DFT results

PrIrBr in P-3m1, orbitals: Br Ir Pr by r2SCAN+rVV10 -> share of Br p in the states at a free layer's Fermi level 5 %, share of Ir s in the states at a free layer's Fermi level 0.00 %, share of Ir d in the states at a free layer's Fermi level 64 %, share of Pr s in the states at a free layer's Fermi level 7 %, share of Pr d in the states at a free layer's Fermi level 20 %